Simulation summary

rhombohedral Fe$_{2}$Co$_{2}$Pd$_{3}$ (R3m, No. 160), ε$_{biax}$ = +0.8% in the (0001) plane by r²SCAN → electronic density of states near the Fermi level (within about 0.2 eV) 0.611 states/eV per atom, degree of spin polarisation around E$_{F}$ -51.92 %, largest single-site spin moment (m$_{max}$) 3.189 μB, strain energy 1.558 meV atom⁻¹, mean in-plane normal stress in the tension-positive convention 2.390 GPa
tetragonal YSc$_{4}$Pt$_{5}$ (P4/mmm, No. 123) by r²SCAN (remark: doubtful) → electronic density of states near the Fermi level (within about 0.2 eV) 0.443 states/eV per atom